Crystal & System & Theory & Remark & Overall reaction energy per atom removed [eV] \\
\hline
surface-fluorinated monoclinic ZrO2(-111) (F coverage: 18.0 atoms/nm²) & reaction Zr* + 4 F* + SiCl4(g) → Zr vacancy + ZrF3Cl(g) + SiFCl3(g) at a top Zr atom (originally bonded to 6 F; already out on the surface, 6.4 Å from its lattice site), reconstructed surface, 1.33 nm² cell & HSE06-D3(BJ)//r2SCAN+rVV10 & r2SCAN+rVV10 missed its lab check on which materials etch; the surface has many rebuilt forms, and lower ones may exist; the surface is metastable, as it has a lower form & 2.17 \\
HfF4 (-111) surface & reaction Hf* + 4 F* + 2 SiH4(g) → Hf vacancy + HfH2F2(g) + 2 SiH3F(g) at a top Hf atom (originally bonded to 6 F), A = 1.78 nm² per surface cell & rev-vdW-DF2//r2SCAN+rVV10 & r2SCAN+rVV10 missed its lab check on which materials etch & 4.52 \\